According to HSE06@PBE, Cs2PbF6 (space group Fm-3m) (at 1 GPa) has a computed band gap of 5.77 eV.